Computed values

[rVV10] Pb2GeBr6 [P-31m], sheet, 1 layer: mean electron mass = 0.31 electron masses
[r2SCAN+D3(BJ)] tin zinc oxide Sn₂ZnO₃ [#31], 2D form, 2 layers thick: mean electron mass = 0.57 electron masses
[HSE06+D3(BJ)] Sb₂SSeI₂ [#6]: mean electron mass = 0.25 electron masses
[DFT-r2SCAN] beryllium mercury telluride BeHg₄Te₅ [#82] (remark: doubtful: the gap is so narrow that the bands may be inverted): mean electron mass = 0.02 electron masses
[WC] barium bismuth iodide Ba₂BiI [#166]: mean electron mass = 0.38 electron masses
[DFT (LDA)] Cs₂KRbMg₂Cd₂Sb₄ [#42] (remark: doubtful: the gap is so narrow that the bands may be inverted): mean electron mass = 0.13 electron masses
[vdW-DF3-opt2] H₈N₂ClF [#216]: mean electron mass = 0.44 electron masses
[DFT-PBEsol] MgHgZn2Se4 [Cm]: mean electron mass = 0.08 electron masses